Calculated properties

r2SCAN+rVV10 predicts that initially bare Cu(100), after adsorbing 15.8 N per nm² (1.01 nm² cell) (remark: a rebuilt layer, which a real surface needn't reach; from a provisional projection) has a mean Cu–Cu back-bond ICOHP before modification (intact bonds, lifted surface Cu bonded to 2 added N) of -0.97 eV and an average back-bond ICOHP after modification (intact bonds to Cu only, lifted surface Cu coordinated to 2 added N) of -0.46 eV.